Crystal	Symmetry	Case	Functional	Remark	Result
C at the coincidence interface of Cu(111) with Mo(110)	-	one solute atom per 1.11 nm², matched at 10:8 surface cells, rotated by 5.3°, Mo strained by 0.3% and -1.7%	PBEsol	not checked against measurements; an idealized interface, with no sites tried inside the Mo	segregation energy at the most stable site, relative to an interstitial site in bulk Cu (negative = favorable segregation) -1.96 eV
amorphous In-Zn oxide (In:Zn = 1:5)	-	hydroxyl's H at an O vacancy holding two H (charge +2)	r2SCAN	such values missed their lab check, which had only other elements; a learned potential made the glass; some sites include a lasting rearrangement of the glass	²H quadrupole coupling e²qQ/h (C_Q), average magnitude over 6 sites 0.200 MHz; minimum magnitude of the ²H quadrupolar coupling constant C_Q over 6 sites 0.139 MHz; max. absolute ²H QCC (C_Q, 6 sites) 0.279 MHz; 1σ width of the distribution of ²H quadrupolar coupling (C_Q) magnitudes over 6 sites 0.054 MHz
CH3 adsorbed on Al-terminated RuAl(100) precovered with 2.5 Me-amd per nm²	-	1.61 nm² cell, Me-amd: N,N'-dimethylacetamidinate	rev-vdW-DF2	-	net Bader charge of the adsorbate -0.79 e; ΔΦ (after minus before adsorption) 0.18 eV; highest harmonic vibrational frequency of the adsorbate 3008 cm-1
interstitial H in amorphous In-Sn-Zn oxide (In:Sn:Zn = 1:1:1)	-	mean over samples, Fermi level at the conduction band minimum, against ½H2	HSE06 (relaxed in HSE06)	a learned potential made the glass; the activation energy is too high, to judge by measurements on In-Ga-Zn oxides	ΔE$_f$(min) + ΔE$_m$(long-range) for charge state +1 -0.04 eV
amorphous In2O3	-	O atom (bonded to 4 In; 2.63 Å from the defect) at an O vacancy holding one H (charge -1; as H on metal; the missing O was bonded to 4 In; nearest metals In at 1.9 Å, In at 2.2 Å, In at 2.4 Å, In at 2.4 Å and In at 3.4 Å)	r2SCAN	such values missed their lab check; a learned potential made the glass; it may ionize in a larger cell; metals trap two of the electrons, and in HSE06 such forms are almost never as stable as charge +1; includes a lasting rearrangement of the glass	¹⁷O NMR quadrupolar coupling parameter C_Q -1.39 MHz; η (EFG) 0.30
InF$_3$(01-12) slab	-	ligand transfer F* + Si(CH3)3(NMe2) → NMe2* + SiF(CH3)3, which hands NMe2 to a top In atom (originally bonded to 6 F), simulation cell with a 1.17 nm² cross-section parallel to the surface	r2SCAN+rVV10	not checked against measurements	E$_{ads}$ of the reactant prior to reaction (more negative = stronger binding) -1.13 eV; energy change of reaction, separated reactants to products after desorption -0.83 eV; reaction energy with products still adsorbed, relative to the separated reactants -0.72 eV
Ag at the symmetric [1-210] tilt grain boundary with (10-13) boundary plane in hcp Ru	-	0.67 nm² per solute atom	RPBE	only its sign in r2SCAN was checked against measurements	ΔW$_{sep}$ per solute atom (Rice-Wang), solute at the most stable site of either fracture surface, negative for embrittlement -1.74 eV
cyclo[CCCH$_2$CH$_2$CCH(O)CH$_2$CH$_2$]* + O* → cyclo[CCCH$_2$CH$_2$CH(O)CCH$_2$CH]* + OH* on Ir(100)	-	-	r2SCAN+rVV10//rev-vdW-DF2	not checked against measurements	reaction energy with each species adsorbed separately -0.32 eV
hydroxylated α-Al2O3(0001), with 5.1 terminal OH and 5.1 bridging OH per nm²	-	N atom (in C6H8N, which has no bond to the surface; bonded to 3 H and C; donating 3 H bonds to O) of reacted aniline (turned into C6H8N (with H from the slab, with no bond to the surface)), coverage 0.73 per nm²	r2SCAN+rVV10	other products may be lower	smallest bonded N–H distance 1.04 angstrom; longest N–H bond 1.07 angstrom; d(N–C) 1.45 angstrom; shortest H···O distance as hydrogen-bond donor 1.63 angstrom; height above the topmost non-hydrogen atom of the adsorbate-free surface 0.8 angstrom
SiO2	-	recoiling O atom, α-quartz structure, bonded to 2 Si, 180-atom cell at 0 K, kicked about 3° off the line of one of its bonds, towards that neighbour, 3° from pointing at a bonded neighbour, 71° from the c axis, on a line that passes 0.1 Å from the Si atom 1.6 Å ahead, one trajectory after a recoil of 51.4 eV	r2SCAN molecular dynamics	the pseudopotentials are a few % off in the closest collision	potential energy increase ΔU with respect to the ideal lattice after 313.14 fs 28.93 eV; potential energy increase ΔU with respect to the ideal lattice after 470.82 fs 24.78 eV; potential energy increase ΔU with respect to the ideal lattice after 702.04 fs 21.00 eV
the reaction Si2Cl6* → SiCl2SiCl3* + Cl* on Si-terminated PtSi(011) (axes b < a < c) precovered with 5.7 Cl per nm²	-	1.58 nm² cell	harmonic transition-state theory on rev-vdW-DF2	this method missed its lab check on clean surfaces' barriers; the surface itself rearranges; DFT didn't follow the whole path; may be too fast, as any rise to the separated fragments isn't counted	log₁₀ of the forward rate constant k$_f$ (s⁻¹) at 200 °C -11.5; log₁₀ of the forward rate constant k$_f$ (s⁻¹) at 300 °C -7.5; log₁₀ of the forward rate constant k$_f$ (s⁻¹) at 400 °C -4.6; log10 of the reactive sticking probability at 300 °C, assuming no blocking by the layer -21.9
one Ta atom on suspended single-layer 1H-MoSe$_2$ with a vacancy cluster of one Mo plus three nearest-neighbour Se atoms, cut from the top face	-	at the energy maximum along the penetration reaction coordinate	r2SCAN+rVV10	-	E$_{def}$ of the sheet 1.40 eV
cubic BN	-	C dopant on a B site next to a Si dopant on a B site, charge +1, spin 1/2, about Cs symmetry, nucleus: B with 4 N at 1.55 to 1.61 Å, 2.58 Å from the atom with the most spin, mean of 2 alike	HSE06	this charge is never the stable one; in a test radical the isotropic part was over 25% off the all-electron value	a$_{iso}$(¹¹B) 4.27 MHz; A$_{dip}$(¹¹B) (A∥ = A$_{iso}$ + 2A_dip) 1.22 MHz
polar orthorhombic HfO$_2$	Pca2$_1$	C dopant on an O site, 3-coordinate O site, mean O–Hf bond length 2.10 Å, spin-only moments 0 μB (charge 0) and 1 μB (charge -1), charge -1 in a higher-lying local minimum	DD-r2SCAN	a lower electronic state was found; one vibration describes it poorly; the carrier changes its orbital on the way; from an extrapolated curve; such barriers missed their lab check, and real ones can be far lower	ΔE$_b$ for electron capture, q = 0 (classical, from potential energy curves along the configuration coordinate) 0.00 eV
POF$_3$/Rh(100)	-	-	rev-vdW-DF2	this method missed its lab check on binding energies	free energy of adsorption with harmonic vibrational contributions at 200 °C and 10 Pa 0.41 eV; free energy of adsorption with harmonic vibrational contributions at 300 °C and 10 Pa 0.67 eV; free energy of adsorption with harmonic vibrational contributions at 400 °C and 10 Pa 0.92 eV
bare MgO(100) surface	-	surface O atom (bonded to 5 Mg, and to Ti of the adsorbate; 0.2 Å above the adsorbate-free surface's top heavy atom) beside the adsorbed product of the step TiCl4 → TiCl3* + Cl*, coverage 0.71 × 10¹⁴ cm⁻²	r2SCAN+rVV10	the product may have lower forms	smallest bonded O–Mg distance 2.13 angstrom; longest O–Mg bond 2.46 angstrom; O–Ti(ads) bond length 1.92 angstrom